Compound, Case, Theory, Remark, Arrhenius E_des for intact molecular desorption at 250 °C [eV], log10 of the first-order rate constant for molecular desorption in s⁻¹ at 150 °C, log10 of the first-order rate constant for molecular desorption in s⁻¹ at 250 °C, log10 of the first-order rate constant for molecular desorption in s⁻¹ at 350 °C
"methylated amorphous SiO2 (a model of SiOCH), with 2.8 Si-CH3 and 1.4 OH per nm²", "bis(ethylcyclopentadienyl)ruthenium adsorbed on a full inhibitor layer of (dimethylamino)dimethyl(3,3,3-trifluoropropyl)silane (bound by SiMe2(C2H4CF3)(NMe2) + H* → SiC5H10F3* + C2H7N; 0.7 per nm²), 1.45 nm² cell", transition-state theory on optB88-vdW//r2SCAN+rVV10, not checked against measurements; one patch of a glass that a learned potential made; the slab may have a lower form; with estimated vibrations, 0.89, 7.6, 9.7, 11.0